Calculated properties

HSE predicts that Na2ScCrS4 in P2/m has a computed least direct gap of 2.56 eV. r²SCAN gives Cu2PtS4 in Imma an absorption of a small sphere in water (400 to 700 nm) of 17 μm²/μm³ and an absorption of a small sphere in water (700 to 1350 nm) of 6.4 μm²/μm³. r²SCAN gives CsCa(NO2)3 in R3 a quadrupole coupling size (Ca) of 0.363 MHz, a highest NQR line (Ca) of 0.078 MHz, a field gradient Vzz (N) of -11.5 ×10²¹ V/m², a field gradient's asymmetry (N) of 0.31, a quadrupole coupling size (N) of 5.66 MHz and a highest NQR line (N) of 4.68 MHz. r²SCAN gives La8Co3Pt in P1, no. 1 a mean Bader charge (La) of 0.75 e, a mean Bader charge (Co) of -1.35 e and a mean Bader charge (Pt) of -1.91 e. r2SCAN+rVV10 predicts that Re3IBr8 in Cm, no. 8 has a volume of 30.9 Å³/atom. r2SCAN+rVV10 predicts that FeOTe in Pmma has a plasma frequency of 4.47 eV, a rms Fermi velocity of 4.52 ×10⁵ m/s, a resistivity times mean free path of 15.1 ×10⁻¹⁶ Ω m², a highest plasma frequency of 6.28 eV and a resistivity times mean free path along best axis of 7.14 ×10⁻¹⁶ Ω m². r²SCAN gives Mg2Rh4Zn2B in I4/mmm, no. 139 a reflectance (450 nm) of 46 %, a reflectance (550 nm) of 46 %, a reflectance (633 nm) of 55 % and a reflectance (650 nm) of 57 %. r²SCAN predicts that La3Pd4Zn4 in C2/m, no. 12 has an electrons per atom (filled shells, Zn 3d) of 10 and a band centre from the Fermi level (filled shells, Zn 3d) of -7.42 eV.